First-principles data

Task: estimate the DD-r2SCAN result for a lithium atom occupying a hafnium lattice site (Li_Hf) in monoclinic hafnium oxide (net spin 1 μB at charge -2 and 0 μB at charge -3) (remark: one charge is never the lowest (negative U)).
Answer: total mass-weighted distortion ΔQ (-2/-3) 3.11 amu^½ Å and ΔR_max between charge states -2 and -3 0.28 Å

Q: What does r2SCAN give for B on Si's site in α-quartz SiO2 [P3221] (net spin 2 μB at charge +1 and 1 μB at charge 0, in a metastable form at charge +1) (remark: the same atoms are lower as another defect; one charge would lose its carrier to a band)?
A: The total mass-weighted distortion ΔQ (+1/0) is 4.65 amu^½ Å and the ΔR_max between charge states +1 and 0 is 0.65 Å.

Task: estimate the HISS result for N on Si's site in beta-Si3N4 [P63/m] (net spin 1 μB at charge 0 and 0 μB at charge -1, in a metastable form at charge -1).
Answer: total mass-weighted distortion ΔQ (0/-1) 1.10 amu^½ Å and ΔR_max between charge states 0 and -1 0.18 Å

Q: What does HISS give for interstitial chlorine next to a single vacancy (Cl_i–Vac_Si) in c-silicon (net spin 1 μB at charge +2 and 0 μB at charge +1) (remark: may be a broken-symmetry spin state)?
A: The total mass-weighted distortion ΔQ (+2/+1) is 2.43 amu^½ Å and the ΔR_max between charge states +2 and +1 is 0.36 Å.

Q: What does DD-r2SCAN give for a gallium vacancy defect next to a manganese atom occupying a gallium lattice site (Vac_Ga–Mn_Ga) in α-gallium nitride (net spin 3 μB at charge -2 and 4 μB at charge -3)?
A: The total mass-weighted distortion ΔQ (-2/-3) is 1.51 amu^½ Å and the ΔR_max between charge states -2 and -3 is 0.18 Å.

Q: What does DD-r2SCAN give for a vacancy of C next to a vacancy of Si in 4H-SiC [P63mc] (on the hexagonal site of Si and the quasi-cubic site of C, net spin 1 μB at charge +1 and 2 μB at charge 0) (remark: the spin is unsure; may be a broken-symmetry spin state)?
A: The total mass-weighted distortion ΔQ (+1/0) is 0.72 amu^½ Å and the ΔR_max between charge states +1 and 0 is 0.07 Å.